Task: estimate the OFR2 result for a neutral rhodium-on-magnesium antisite defect (Rh_Mg) in tetragonal MgRh2Si [P4/mmm] (32-atom cell, from the pure elements) (remark: doubtful: it includes the strain energy of another functional's geometry).
Answer: defect formation energy 1.13 eV

Q: What does LAK give for HfZr3Al2C2 [P3m1]?
A: The average DOS within approximately ±0.4 eV of the Fermi level is 0.304 states/eV per atom.

Task: estimate the HSE06 hybrid DFT result for rhombohedral As2Cs5Cu(10-10) [R-3m] (7.1 Å film) (remark: doubtful: it includes the strain energy of another functional's geometry).
Answer: γ_surf 0.18 J m⁻²

Q: What does r2SCAN meta-GGA give for phosphorus at the sulfur position (P_S) in trigonal SSb3Sc5 [P-31m] (1 in 6)?
A: The average DOS within approximately ±0.4 eV of the Fermi level is 0.683 states/eV per atom.

Task: estimate the mTASK result for BiSb3S3Te3 [Pm].
Answer: computed direct band gap 0.871 eV

Q: What does r2SCAN meta-GGA give for orthorhombic La8S5Sb2Se [Fmmm]?
A: The mass density is 5.824 g cm⁻³, the average nearest-neighbour interatomic distance is 2.995 Å, the a is 8.627 Å, the b is 12.23 Å, the length of lattice vector c is 17.23 Å and the mean interatomic distance between selenium and its 6 nearest neighbouring atoms is 3.043 Å.

Q: What does PET-OMAD-S (machine-learned potential) give for trigonal C2Ga2NbZr3 [P3m1]?
A: The heat of formation is -0.76 eV per atom.

Q: What does r2SCAN meta-GGA give for neutral interstitial oxygen (O_i) in tetragonal HfInTi2 [P4/mmm] (32-atom cell)?
A: The maximum host-atom displacement is 0.117 Å.

Task: estimate the DFT (PBEsol) result for cubic Ca2H6Ru(111) [Fm-3m] (4.1 Å film).
Answer: computed VBM–CBM gap 2.64 eV

Q: What does HSE06 hybrid DFT give for a (10-10) surface slab of In2La6Sb (about 8 Å thick (on the ordered crystal's own axes), with Al for the outermost In)?
A: The computed VBM–CBM gap is 0.00 eV.

Task: estimate the LDA (VWN) result for iron at the platinum position (Fe_Pt) (site 2 of 4) in trigonal PtSeTe [P3m1] (25% Fe).
Answer: average DOS within approximately ±0.4 eV of the Fermi level 0.609 states/eV per atom, spin polarisation near the Fermi level -22.55 %, total magnetization of the cell 2.428 Bohr magnetons and highest spin moment of any atom 2.365 Bohr magnetons

Q: What does DFT (PBEsol) give for a neutral Rh-on-Au antisite in Nb6RhAu [Pm-3] (32-atom cell, from the pure elements)?
A: The defect formation energy is -0.50 eV.

Task: estimate the DFT (PBEsol) result for cubic CHf2Rh6(111) [Fm-3m] (18.3 Å film).
Answer: γ_surf 2.58 J m⁻²

Q: What does r2SCAN meta-GGA give for Ni substituting for Mn in CsMnF4 [P4/n] (1 in 4)?
A: The energy of substitution is 3.11 eV.

Q: What does HSE06 hybrid DFT give for rhombohedral CGeSi3(11-20) [R-3m] (3.6 Å film) (remark: doubtful)?
A: The average DOS within approximately ±0.2 eV of the Fermi level is 0.363 states/eV per atom.

Task: estimate the HSE06 hybrid DFT result for hexagonal AlCuY [P-62m] (remark: doubtful: it includes the strain energy of another functional's geometry).
Answer: heat of formation -0.51 eV per atom